DFT results

Compound  Symmetry  System  Theory  WF [eV]
Zr3InN  #63  (010) surface  r2SCAN  3.95
Y5Ge4Se14  #2  (001) surface  r2SCAN+rVV10  6.47
Ca3Ag2Al7  #166  (01-15) surface  r2SCAN  3.52
Mg3Ni2  P-3m1  (10-10) surface, no spin  r2SCAN  3.38